Calculated properties

| compound | symmetry | method | formation energy [eV atom⁻¹] |
|---|---|---|---|
| CGe8S48Si15 | P1 | r²SCANh | -0.53 |